[ωB97M-V//r²SCAN+rVV10] methylated a-SiO2 (SiOCH model) with 2.8 Si-CH3 and 1.4 OH per nm², reaction Ru(acac)2(CO)2 → Ru(acac)2(CO)* + CO (Ru(acac)2(CO)2 = bis(acetylacetonato)dicarbonylruthenium) at a full inhibitor layer of acetic acid (bound by AcOH + OH* → C2H3O2* + H2O; 0.7 per nm²), 1.45 nm² cell (remark: not checked against measurements; crowded by its periodic images; one patch of a glass that a learned potential made; the slab may have a lower form): activation barrier (from the adsorbed state) = 1.74 eV
[ωB97M-V//r²SCAN+rVV10] amorphous HfO2 at an OH density of 6.7 per nm² on which Ru(cymene)(chd) has bound as O-Ru(cymene)(chd·H)* by taking H from a surface O-H*, reaction Ru(cymene)(chd·H)* + H2 → Ru(chd·H)(H2)* + cymene (with the co-reactant's H-H bond parted), 1.19 nm² cell (remark: not checked against measurements; a lower path may exist; a structure isn't fully relaxed; crowded by its periodic images; one patch of a glass that a learned potential made; the saddle may be that of another motion): activation barrier (from the adsorbed state) = 1.45 eV, transition-state energy (relative to the separated reactants) = 1.29 eV
[HSE06-D3(BJ)//r²SCAN+rVV10] SiC (4H polytype, (0001) surface, one H bound to each top Si), reaction Si-H* + MoF6 → Si-MoF5* + HF, 0.98 nm² cell (remark: r2SCAN+rVV10 missed its lab check on barriers; an electron probably moves on adsorption; its electronic state is in doubt; on the hexagonally stacked one of this polytype's two terraces): activation barrier (from the adsorbed state) = 2.20 eV
[ωB97M-V//r²SCAN+rVV10] β-Si3N4(0001) with 6.0 OH and 6.0 NH per nm², carrying the product of O-H* + Ru(PhEt)(Et-chd) → O-Ru(PhEt)(Et-chd·H)*, reaction Ru(PhEt)(Et-chd·H)* + H2 → RuH(PhEt)* + Et-chd·H2, 1.50 nm² cell (remark: not checked against measurements; a lower path may exist; the slab has a lower form): activation barrier (from the adsorbed state) = 0.92 eV, transition-state energy (relative to the separated reactants) = 0.83 eV
[optB88-vdW//r²SCAN+rVV10] bare cubic TaN(100), distorted, reaction C2H3O2* → C2H3O* + O* at a full inhibitor layer of acetic acid (bound by AcOH → C2H3O2* + ½ H2; 5.2 per nm²), 1.54 nm² cell (remark: r2SCAN+rVV10 missed its lab check on layers' densities and losses; a structure isn't fully relaxed; the ideal slab's distortion is peculiar to this cell): activation barrier = 2.02 eV
[r²SCAN+rVV10] amorphous Al2O3 surface bearing 7.2 OH groups per nm², reaction C8H11O2Si* + H* → C6H6 + C2H6O2Si* at a full inhibitor layer of trimethoxy(phenyl)silane (bound by SiPh(OMe)3 + H* → SiC8H11O2* + CH4O; 1.8 per nm²), 1.11 nm² cell (remark: this method missed its lab check on layers' densities and losses; one patch of a glass that a learned potential made; the slab has a lower form): activation barrier = 1.45 eV, reaction energy (to the separated products) = 1.32 eV
[optB88-vdW//r²SCAN+rVV10] clean TiN(100) surface, reaction [C6H6N]* + Ru(EtCp)(NC4H4) → EtCp* + [C6H6N]Ru(NC4H4) (Ru(EtCp)(NC4H4) = (ethylcyclopentadienyl)(pyrrolyl)ruthenium) at a full inhibitor layer of aniline (bound by aniline → C6H6N* + ½ H2; 4.5 per nm²), 1.78 nm² cell (remark: not checked against measurements; from a constrained structure, not a true saddle; its electronic state is in doubt): activation barrier (from the adsorbed state) = 6.70 eV
[optB88-vdW//r²SCAN+rVV10] hydroxylated monoclinic ZrO2(-111), with 4.5 bridging OH per nm², carrying the product of Ru(acac)2(CO)2 → Ru(acac)(CO)2* + acac*, reaction Ru(acac)(CO)2* + H2 → RuH(CO)2* + Hacac, 1.33 nm² cell (remark: not checked against measurements; a higher saddle may lie on the way; the precursor's own reaction is doubtful): activation barrier (from the adsorbed state) = 1.41 eV, transition-state energy (relative to the separated reactants) = 1.28 eV
[rev-vdW-DF2//r²SCAN+rVV10] clean NiAl(110) surface, reaction Ru(tmm)(CO)3 → Ru(CO)3* + tmm* (Ru(tmm)(CO)3 = tricarbonyl(trimethylenemethane)ruthenium), 0.92 nm² cell (remark: r2SCAN+rVV10 missed its lab check on barriers; a higher saddle may lie on the way; the adsorbed molecule has a nearly broken bond; the saddle covers only part of the step; the saddle may be that of another motion): activation barrier (from the adsorbed state) = 0.54 eV
[optB88-vdW//r²SCAN+rVV10] Si0.5Ge0.5(100) carrying OH on the Si and H on the Ge of each dimer, alternately on either side of the row, reaction Ge-H* + Hf(NMe2)4 → Ge-Hf(NMe2)3* + HNMe2 (Hf(NMe2)4 = tetrakis(dimethylamido)hafnium), 1.22 nm² cell (remark: r2SCAN+rVV10 missed its lab check on barriers; one random arrangement of the alloy): activation barrier (from the adsorbed state) = 0.49 eV, transition-state energy (relative to the separated reactants) = -0.69 eV
[HSE06-D3(BJ)//r²SCAN+rVV10] amorphous WO3 with 4.1 OH per nm² (a model of tungsten's native oxide), carrying the product of O-H* + Ru(dmpd)2 → O-Ru(dmpd)* + Hdmpd, reaction Ru(dmpd)* + H2 → RuH* + Hdmpd, 1.46 nm² cell (remark: not checked against measurements; one patch of a glass that a learned potential made; the precursor's own reaction is doubtful): activation barrier (from the adsorbed state) = 0.40 eV, transition-state energy (relative to the separated reactants) = -0.19 eV, reaction energy (from the separated reactants to the adsorbed products) = -0.40 eV
[r²SCAN+rVV10] bare Cu(110), reaction Ru(EtCp)2 → C14H17Ru* + H* (by C-H scission; Ru(EtCp)2 = bis(ethylcyclopentadienyl)ruthenium), 1.08 nm² cell (remark: this method missed its lab check on barriers; crowded by its periodic images): activation barrier (from the adsorbed state) = 0.88 eV
[HSE06-D3(BJ)//r²SCAN+rVV10] amorphous MoO3 with 4.1 OH per nm² (a model of molybdenum's native oxide), carrying the product of O-H* + MoO2(acac)2 → O-MoO2(acac)* + Hacac, reaction MoO2(acac)* + H2 → MoHO2* + Hacac, 1.46 nm² cell (remark: not checked against measurements; from a constrained structure, not a true saddle; one patch of a glass that a learned potential made; the precursor's own reaction is doubtful): activation barrier (from the adsorbed state) = 1.56 eV, transition-state energy (relative to the separated reactants) = 1.45 eV
[optB88-vdW//r²SCAN+rVV10] disordered RuO2 layer on Ru(0001), with 3.8 OH per nm² (a model of ruthenium's native oxide), reaction C6H6N* + H2O → aniline + OH* at a full inhibitor layer of aniline (bound by aniline + OH* → C6H6N* + H2O; 3.8 per nm²), 1.57 nm² cell (remark: r2SCAN+rVV10 missed its lab check on layers' densities and losses; a higher saddle may lie on the way; its electronic state is in doubt; one patch of a glass that a learned potential made): activation barrier (from the adsorbed state) = 1.27 eV, transition-state energy (relative to the separated reactants) = 0.19 eV
[HSE06-D3(BJ)//r²SCAN+rVV10] Si(100)-(2×1), with one H on each dimer atom, carrying the product of Si-H* + MoCp2H2 → Si-MoH2(C5H5)* + CpH, reaction MoH2(C5H5)* + H2 → MoH3* + CpH, 1.18 nm² cell (remark: not checked against measurements; a barrierless path may exist; a higher saddle may lie on the way; the precursor's own reaction is doubtful; the saddle covers only part of the step): activation barrier (from the adsorbed state) = 1.46 eV, transition-state energy (relative to the separated reactants) = 1.40 eV
[optB88-vdW//r²SCAN+rVV10] clean Co(0001) surface, reaction MoCl5 → MoCl4* + Cl* at a full inhibitor layer of butylphosphonic acid (bound by BuPO3H2 → PC4H10O3* + ½ H2; 5.4 per nm²), 1.47 nm² cell (remark: not checked against measurements; a surface atom is drawn up, over an unknown barrier; from a constrained structure, not a true saddle; the adsorbed precursor is ionized, so this holds only at about one per cell; the true top may be higher): activation barrier (from the adsorbed state) = 4.34 eV